Calculated properties

We ran PBE on CaMn4O8 in R-3m (-0.5% biaxial strain in the (0001) plane) and found that its DOS within ~0.4 eV of E_F is 0.355 states/eV per atom, its spin polarisation in the vicinity of the Fermi level is -99.23 % and its largest local spin magnetic moment μ_spin is 2.462 Bohr magnetons. When LuTe2Tl in #140 is calculated with vdW-DF-C09 (remark: doubtful), the harmonic mean of the directional hole effective masses is 0.283 m0.